Cs2Ca2PAs (space group P4mm)
functional: SevenNet-l3i5 (machine-learned potential)
energy of formation: -0.83 eV/atom